compound  symmetry  case  functional  remark  result
AgAuO₂  C2/m  -  r2SCAN+rVV10  -  energy above hull 51 meV/atom; cohesive energy 3.36 eV/atom; density 9.78 g/cm³; formation energy with spin-orbit coupling -0.211 eV/atom
BiMnGaO₅  Pbam  (100) surface, top layer BiO₂, then GaO₂  r2SCAN+U  -  moment within spheres of topmost atoms (Mn) 2.54 μB
Y₅PtBi₂  Pnma  (010) surface, top layer Bi, then Y  r2SCAN+rVV10  -  tensile surface stress averaged over directions 2.0 N/m
MnPt₅  C2/m  (110) surface, top layer Pt, then Pt, Pt, Pt and Pt  r2SCAN meta-GGA  -  work function 5.3 eV
alpha-Zn2V2O7  C2/c  Zn migration by the vacancy mechanism, charge: 2, path: the easiest  HSE06 on a learned potential's paths  -  migration barrier 0.90 eV
BaTe₃  P4̄2₁m  (201) surface, top layer a half layer of Ba, then 3 Te  r2SCAN+rVV10  -  filled surface states above valence top 0.13 eV; tensile surface stress averaged over directions 0.4 N/m
AgNiF₃  Cmcm  (001) surface, top layer F, then Ni, from the bulk band edges  HSE06 hybrid DFT  -  ionization energy 7.8 eV
ordered Ga₀.₈₇₅Al₀.₁₂₅As  F4̄3m  As-on-Al antisite defect  HSE06 hybrid DFT  further charges may be stable  emission width at 300 K (electron capture at charge +2) 0.23 eV